Q: What does r²SCAN-D4/SMD//B3LYP-D4 give for Si-Si bond cleavage in SiH(OH)2-SiH3 (a cluster model of silicon) by OH⁻ in aqueous solution (3 extra explicit H2O, [etchant] = 1 M, associative pathway) (remark: this method missed its lab check; the change with temperature is unreliable)?
A: The log10 of the Eyring rate constant per bond (s⁻¹) at 80 °C and 1 M etchant is 6.5.

Task: estimate the PBE0-D3(BJ)/SMD//B3LYP-D4 result for the aqueous cleavage of the Si-N bond of Si(OH)3-NHSiH3 (a cluster model of silicon nitride) by F⁻ (3 further explicit waters, etchant at 1 mol/L, associative path) (remark: this method missed its lab check; the change with temperature is unreliable; ωB97M-V's Si-N barriers are far below those from measured etch rates).
Answer: log10 of the Eyring rate constant per bond (s⁻¹) at 80 °C and 1 M etchant 2.0

Q: What does PBE0-D3(BJ)/SMD//B3LYP-D4 give for aqueous-phase scission of the silicon–nitrogen bond in Si(NH2)3-NHBH2 (a molecular model for SiBN) by HF (3 extra explicit H2O, [etchant] = 1 M, associative pathway) (remark: this method missed its lab check; the change with temperature is unreliable; probably overstates the barrier, as another protonated group would leave first; ωB97M-V's Si-N barriers are far below those from measured etch rates)?
A: The log10 of the Eyring rate constant per bond (s⁻¹) at 80 °C and 1 M etchant is -1.4.

Task: estimate the ωB97M-V/C-PCM//B3LYP-D4 result for Ge–O bond cleavage in GeCl2(OH)-OGeH3 (a cluster model of GeO2) by HF2⁻ in aqueous solution (3 extra explicit H2O, [etchant] = 1 M, associative pathway) (remark: this method missed its lab check; the change with temperature is unreliable).
Answer: log10 of the Eyring rate constant per bond (s⁻¹) at 80 °C and 1 M etchant 6.9

Q: What does PBE0-D3(BJ)/SMD//B3LYP-D4 give for the aqueous cleavage of the In-O bond of In(OH)2(H2O)-OGa(OH)2(H2O) (a cluster model of an oxide of In, Ga, Zn or Sn, such as IGZO or ITO) by HF (with 3 extra explicit water molecules and 1 M etchant, route where the new group first attaches to the metal) (remark: this method missed its lab check; the change with temperature is unreliable; the metal has fewer neighbors than in many solids, so may react far more easily than its film; the metal may hold too few waters; ωB97M-V's barriers on metals are below measured ones; forms with a further bridge, which can be much lower, were left out)?
A: The log10 of the Eyring rate constant per bond (s⁻¹) at 80 °C and 1 M etchant is 6.8.

Q: What does LC-ωPBE-D3(BJ)/SMD//B3LYP-D4 give for the aqueous reaction of [GeF4-F]⁻ with H3O⁺ that splits the Ge-F bond by acid hydrolysis (3 extra explicit H2O, [etchant] = 1 M, associative pathway) (remark: this method missed its lab check; the change with temperature is unreliable)?
A: The log10 of the Eyring rate constant per bond (s⁻¹) at 80 °C and 1 M etchant is 1.9 and the log10 of the Eyring rate constant per bond (s⁻¹) at 160 °C and 1 M etchant is 2.0.

Q: What does LC-ωPBE-D3(BJ)/SMD//B3LYP-D4 give for aqueous-phase scission of the gallium–phosphorus bond in Ga(OH)2(H2O)-PH2 (a molecular model for GaP) by HF (1 further explicit water, etchant at 1 mol/L, a path on which the metal first binds the new group) (remark: this method missed its lab check; the change with temperature is unreliable; the metal has fewer neighbors than in many solids, so may react far more easily than its film; the metal may hold too few waters; ωB97M-V's barriers on metals are below measured ones)?
A: The log10 of the Eyring rate constant per bond (s⁻¹) at 80 °C and 1 M etchant is 4.6.

Q: What does DLPNO-CCSD(T)/CBS//B3LYP-D4 plus ωB97M-V/SMD solvation give for the aqueous cleavage of the Si-Si bond of SiH2F-SiH3 (a cluster model of silicon) by F⁻ (3 further explicit waters, etchant at 1 mol/L, associative path) (remark: this method missed its lab check; the change with temperature is unreliable; rough, as its top isn't a saddle)?
A: The log10 of the Eyring rate constant per bond (s⁻¹) at 80 °C and 1 M etchant is 1.4.

Task: estimate the PBE0-D3(BJ)/SMD//B3LYP-D4 result for hydrolytic Ta–N bond cleavage with H3O⁺ in acidic aqueous solution (oxidised tantalum nitride surface modelled as a TaO(OH)2-NHTaO(OH)2 cluster) (3 extra explicit H2O, [etchant] = 1 M, hydrolysis pathway) (remark: this method missed its lab check; the change with temperature is unreliable; the metal has fewer neighbors than in many solids, so may react far more easily than its film; the metal may hold too few waters; ωB97M-V's barriers on metals are below measured ones; forms with a further bridge, which can be much lower, were left out).
Answer: log10 of the Eyring rate constant per bond (s⁻¹) at 80 °C and 1 M etchant 7.1 and log10 of the Eyring rate constant per bond (s⁻¹) at 160 °C and 1 M etchant 8.2

Task: estimate the LC-ωPBE-D3(BJ)/SMD//B3LYP-D4 result for the cleavage of the Ge-H bond in GeH(GeH3)(OH)-H (Ge cluster model) by aqueous HF2⁻ (direct mechanism with no adduct intermediate, 3 additional explicit waters, etchant concentration 1 mol/L) (remark: this method missed its lab check; the change with temperature is unreliable; ωB97M-V's barriers for Ge and SiGe are far above those from measured etch rates).
Answer: log10 of the Eyring rate constant per bond (s⁻¹) at 80 °C and 1 M etchant -7.3

Q: What does ωB97M-V/C-PCM//B3LYP-D4 give for the aqueous oxidation of the Ge-Ge bond of GeH2(GeH3)-GeH3 (a cluster model of germanium) by peracetic acid (3 further explicit waters, etchant at 1 mol/L, one-step oxidation) (remark: this method missed its lab check; the change with temperature is unreliable; B3LYP-D4 and ωB97M-V disagree, so the saddle may be misplaced; probably too high, as this functional overestimates saddles with a long O-O bond; ωB97M-V's barriers for Ge and SiGe are far above those from measured etch rates)?
A: The log10 of the Eyring rate constant per bond (s⁻¹) at 80 °C and 1 M etchant is -13.5.

Task: estimate the ωB97M-V/C-PCM//B3LYP-D4 result for Si-O bond breaking by HCl in the water-solvated Si(OSiH3)2(CH3)-OSiH3 cluster model of a low-permittivity organosilicate (reactants plus 3 explicit H2O, preformed etchant complex conc. 1 M, direct non-adduct route) (remark: this method missed its lab check; the change with temperature is unreliable).
Answer: log10(k_Eyring/s⁻¹) per bond at 80 °C with 1 mol/L pre-associated etchant -1.6

Task: estimate the ωB97M-V/C-PCM//B3LYP-D4 result for aqueous-phase rupture of the Zr–O linkage in Zr(OH)3-OZr(OH)3, a cluster mimicking ZrO2, by a pair of HF molecules (via initial addition of the incoming ligand to the metal, 1 M etchant as a preformed complex, 3 added explicit waters) (remark: this method missed its lab check; the change with temperature is unreliable; the metal has fewer neighbors than in many solids, so may react far more easily than its film; the metal may hold too few waters; ωB97M-V's barriers on metals are below measured ones; forms with a further bridge, which can be much lower, were left out).
Answer: log10(k_Eyring/s⁻¹) per bond at 80 °C with 1 mol/L pre-associated etchant 2.8

Q: What does ωB97M-V/C-PCM//B3LYP-D4 give for H3O⁺-assisted cleavage of the Si–N bond by HF in water for the Si(OH)3-NHBH2 cluster model of SiBN (reactants plus 3 explicit H2O, preformed etchant complex conc. 1 M, associative mechanism) (remark: this method missed its lab check; the change with temperature is unreliable; ωB97M-V's Si-N barriers are far below those from measured etch rates)?
A: The log10(k_Eyring/s⁻¹) per bond at 80 °C with 1 mol/L pre-associated etchant is 0.6.

Task: estimate the ωB97M-V/C-PCM//B3LYP-D4 result for the acid-hydrolytic rupture of the Si–N linkage of Si(NH2)(OH)2-NH2 (a molecular model of silicon nitride) by H3O⁺ in aqueous media (3 extra explicit H2O, [etchant] = 1 M, associative pathway) (remark: this method missed its lab check; the change with temperature is unreliable; ωB97M-V's Si-N barriers are far below those from measured etch rates).
Answer: log10 of the Eyring rate constant per bond (s⁻¹) at 80 °C and 1 M etchant 8.9 and log10 of the Eyring rate constant per bond (s⁻¹) at 160 °C and 1 M etchant 9.5

Task: estimate the LC-ωPBE-D3(BJ)/SMD//B3LYP-D4 result for F⁻-mediated splitting of Si(CH3)2(NH2)-NHSiH3 (SiCN model cluster) at its Si–N bond under aqueous conditions (3 extra explicit H2O, [etchant] = 1 M, associative pathway) (remark: this method missed its lab check; the change with temperature is unreliable; ωB97M-V's Si-N barriers are far below those from measured etch rates).
Answer: log10 of the Eyring rate constant per bond (s⁻¹) at 80 °C and 1 M etchant -4.1